CuGa₄Ir₃La₂ (space group #115)
functional: HSE
density of electronic states g(E) within roughly 0.2 eV on either side of the Fermi level: 0.582 states/eV per atom

CoAg2CuSn4 (space group P3m1)
functional: r²SCAN
density of electronic states g(E) within roughly 0.2 eV on either side of the Fermi level: 0.399 states/eV per atom

ClOTi (space group #59)
functional: r2SCAN+rVV10
remark: doubtful: the average over energy may be far from the value at the Fermi level itself, and can even change the other way
density of electronic states g(E) within roughly 0.2 eV on either side of the Fermi level: 0.513 states/eV per atom

Fe₂InY₂ (space group #65)
functional: HSE
density of electronic states g(E) within roughly 0.2 eV on either side of the Fermi level: 0.527 states/eV per atom
shear modulus (VRH average): 33.37 GPa
Hill-averaged Young's modulus: 88.29 GPa
ν (Hill average): 0.323
isotropic aggregate VP: 4.429 km/s
isotropic aggregate VS: 2.265 km/s

NaCl-type SY
functional: GW (G0W0 from PBE)
density of electronic states g(E) within roughly 0.2 eV on either side of the Fermi level: 0.443 states/eV per atom
mean Fermi speed: 8.925 10⁵ m/s

Sr2CuWO6 (space group I4/m)
functional: optB88-vdW
density of electronic states g(E) within roughly 0.2 eV on either side of the Fermi level: 0.300 states/eV per atom

GaNiTa (space group #189), -1% biaxial strain parallel to (0001)
functional: GGA-PBEsol
density of electronic states g(E) within roughly 0.2 eV on either side of the Fermi level: 0.441 states/eV per atom
strain energy: 2.024 meV atom⁻¹
mean in-plane stress (negative in compression): -2.310 GPa

CoNiCu4Al4 (space group Cm)
functional: MS1
density of electronic states g(E) within roughly 0.2 eV on either side of the Fermi level: 0.499 states/eV per atom